DFT results

Formula  Symmetry  System  Functional  E_surf [J/m2]
β-AuTi₃  Pm3̄n  (100) surface  DFT (r2SCAN)  2.12
V₄SnO₁₂  C2  (100) surface  DFT (r2SCAN)  0.49
ZnCa₂O₃  Cmc2₁  (110) surface  DFT (r2SCAN)  0.90
Ti₂Ge  P6₃/mmc  (213̄0) surface  DFT (r2SCAN)  1.89